DFT results

| compound | space group | system | functional | remark | heat of formation [eV per atom] | measured |
|---|---|---|---|---|---|---|
| InGaAlSb₂As | Pm | - | PET-OMat-S+D3(BJ) (machine-learned potential) | - | -0.09 | - |
| Ge₂SbGaTe₅ | P3m1 | - | DFT-LDA | - | -0.12 | - |
| GeSb₂STe₃ | R3m | two-dimensional (2D) nanosheet, number of layers: 1 | vdW-DF-cx | - | -0.10 | - |
| CdBiS₂Br | C2/m | - | DFT (PBE) | - | -0.61 | - |
| defect chalcopyrite zinc gallium telluride | I4̄ | - | DFT (PBE) | - | -0.38 | - |
| ThGeO4 | I41/amd | - | revTPSS | - | -2.82 | - |
| Ga₃P₂As | I4̄m2 | - | DFT-LDA | - | -0.37 | - |
| WC-type niobium nitride | - | - | DFT (PBEsol) | doubtful: it includes the strain energy of another functional's geometry | -1.34 | NbN (hexagonal): formation enthalpy -56.8 kcal/mol |
| tungsten disulfide (WS₂) | P6₃/mmc | - | r2SCAN meta-GGA | doubtful: it includes the strain energy of another functional's geometry | -0.90 | formation enthalpy -62 kcal/mol (298 K) |
| AgGaBr₄ | C2/m | - | PBE+D3(BJ) | - | -0.78 | - |
| scandium aluminate (ScAlO₃) | R32 | - | DFT (PBE) | - | -3.17 | - |
| CsAsO2 | Pbcm | - | DFT (PBEsol) | - | -1.51 | - |
| Cs₃KAg₄O₄ | Imm2 | - | DFT-LDA | - | -0.88 | - |
| FeCo₂Ni₅ | Pm | - | vdW-DF-cx | doubtful: it includes the strain energy of another functional's geometry | -0.02 | - |
| CsTl3Pb4Br12 | Pm | - | DFT (PBE) | - | -1.11 | - |
| Al₉In₃S₁₄ | Pm | - | DFT (PBEsol) | - | -0.81 | - |